Calculated properties

Mg2CaS3 in P-3m1 / hybrid DFT (HSE06) / calculated smallest direct gap 4.489 eV
Ag5CdSr in I-4m2 / TM (remark: doubtful) / density of states within about 0.2 eV of the Fermi level 0.425 states/eV per atom